Calculated properties

hexagonal Bi₂PdSn₃Sr₃ (P6̄2m) by DFT-r2SCAN => V/N 30.2 Å³ per atom